Calculations on an ordered monolayer of the amine C6H7N (R-NH2 → RNH2*, R = phenyl) on uncoated ZrN(100) substrate with r2SCAN+rVV10 on rev-vdW-DF2 geometries (remark: not checked against measurements; a small difference, which magnifies errors) yield a differential reaction energy per molecule from 3.18 to 3.82 molecules/nm² (negative = favorable) of -1.2 eV and a differential reaction energy per molecule from 3.82 to 4.77 molecules/nm² (negative = favorable) of -0.4 eV. With HSE06, we obtain for a pair made of a Si-on-Hf substitution and a Ta-on-Hf substitution (Si(Hf)–Ta(Hf)) in monoclinic HfO2 (charge 0, spin 1/2, about C1 symmetry, nucleus: O with 3 Hf at 2.06 to 2.14 Å, 2.72 Å from the atom with the most spin) an a_iso(¹⁷O) of -33.0 MHz, a ¹⁷O anisotropic HFCC A_aniso (A∥ = A_iso + 2A_aniso) of -3.30 MHz, a ¹⁷O NQCC of -0.87 MHz, a nuclear quadrupole coupling asymmetry η of 0.49, an integrated spin magnetization in the atom's Voronoi volume of 0.039 electrons and a PAW-sphere s spin population of the atom of 0.004 electrons.